At the r²SCAN+rVV10//rev-vdW-DF2 level, the F-transfer step from adsorbed CF₃ to the Ir(100) surface, CF₃* → CF₂* + F* (remark: the same calculation in rev-vdW-DF2 missed its lab check) shows an activation energy from the adsorbed reactant of 0.27 eV.